Calculated properties

- zirconium diphosphide (ZrP₂) (space group Pnma), -1% uniaxial strain along [010]: PBEsol E_strain 1.000 meV/atom, uniaxial stress (tension positive) -1.962 GPa